First-principles data

[GGA-PBEsol] gallium carbide Ga4C in R-3m (remark: doubtful: it includes the strain energy of another functional's geometry): enthalpy of formation = 0.32 eV/atom
[r²SCAN+rVV10] MoPI in P63mc: enthalpy of formation = -0.10 eV/atom
[SevenNet-l3i5 (machine-learned potential)] molybdenum gallium selenide Mo4GaSe8 in F-43m: enthalpy of formation = -0.60 eV/atom
[PBE+D3(BJ)] TaWS3Te in P3m1: enthalpy of formation = -0.82 eV/atom
[DFT-LDA] tantalum tungsten titanium carbide TaWTi6C8 in P2/m (remark: doubtful: it includes the strain energy of another functional's geometry): enthalpy of formation = -0.81 eV/atom
[DFT-LDA] tantalum carbide TaC in P63mc (remark: doubtful: it includes the strain energy of another functional's geometry): enthalpy of formation = -0.02 eV/atom; vs lab value: TaC (NaCl type, Fm-3m): formation enthalpy = -34.2 kcal/mol (298 K)
[PET-OMAD-S (machine-learned potential)] InB2N3 in R-3c (remark: doubtful: it includes the strain energy of another functional's geometry): enthalpy of formation = -0.60 eV/atom
[MACE-MPA-0 (machine-learned potential)] NaAg3Ge2S6 in P1: enthalpy of formation = -0.38 eV/atom